{"formula": "TaSi5C6", "sg": "P-4m2", "xc": "SCAN", "calculated band gap [eV]": 0.00}
{"formula": "Pb3HfTi2O9 (lead hafnium titanium oxide)", "sg": "Pm", "xc": "revTPSS", "remark": "doubtful: it includes the strain energy of another functional's geometry", "energy of formation [eV per atom]": -2.41}